ordered ReS1.2Se0.8 (Cm)
functional: r2SCAN+D3(BJ)
density of states N(E) averaged over approximately E_F ± 0.4 eV: 0.343 states/eV per atom

bixbyite-type aluminum oxide
functional: r²SCAN
formation energy per atom: -3.27 eV/atom
observed: Al2O3 (phase not stated): formation enthalpy -1669.8 kJ/mol (298 K)

HfTiPt2W2 (Imm2)
functional: HSE
θ_D from the mean sound velocity: 296.6 K

Cu2HgSe2SnTe2 (Fmm2)
functional: MACE-MPA-0 (machine-learned potential)
G_VRH: 15.03 GPa
Hill-averaged Young's modulus: 40.46 GPa
max. Γ phonon freq. (computed cell): 182.9 cm-1
ΔE_mix vs. I-42m Cu2HgSnTe4 and I-42m Cu2HgSnSe4: 9.041 meV per atom
Poisson's ratio (Voigt–Reuss–Hill average): 0.346
polycrystalline longitudinal sound velocity: 3.192 km s⁻¹

NdHI2 (P63/mmc), on the lattice of LaHI2
functional: HSE06+D3(BJ)
magnetization M: 0.75 μB per atom

FeHfIrTl (F-43m)
functional: HSE
remark: without LO-TO splitting
highest optical phonon frequency at Γ: 215 cm-1

HfTaZn2 (P4/mmm)
functional: r²SCAN
volume: 16.7 Å³/atom

BeMgSe4Zn2 (P3m1)
functional: HISS+SOC
computed band gap: 3.29 eV

ordered Sn0.5Ge2.5C (Cmm2)
functional: HSE
formation energy per atom: 0.63 eV/atom

InAl5As3P3 (P3m1)
functional: r²SCAN
electron effective mass: 0.33 m₀

AlMoNi2 (P4/mmm)
functional: BEEF-vdW
volume: 12.7 Å³/atom

Ru2IrSi3 (P4/mmm)
functional: r²SCAN
unit cell dimension a: 2.956 Å
unit-cell edge length c: 8.696 Å
density: 10.46 g/cm3
mean NN distance: 2.532 Å